Simulation summary

O at the transition state for diffusion into the ferromagnetic Co(0001) surface, the most weakly bound atom of an adsorbed layer of 4.2 O atoms/nm² (2 per cell), with the others left on the surface, between its most stable site up to 2.15 Å deep and that 2.15 to 4.3 Å deep
functional: rev-vdW-DF2
vibrational wavenumber of O in the frozen host (lower of two modes normal to the path): 662 cm-1
upper transverse-mode frequency of oxygen in the rigid-lattice approximation: 668 cm-1